DFT results

optB88-vdW run on Al2AgS3I (space group Cm, no. 8) finished: calculated band gap = 1.94 eV
PBEsol run on Ga4B3P7 (space group R3m, no. 160), constrained to the Ga4B3As7 lattice finished: calculated band gap = 0.71 eV
HSE06 run on SnCoCdSe4 (space group I-4, no. 82) (remark: not the ground state) finished: calculated band gap = 1.72 eV
r2SCAN run on AuAsS (space group Pnma, no. 62), constrained to the CuAsS lattice finished: calculated band gap = 0.00 eV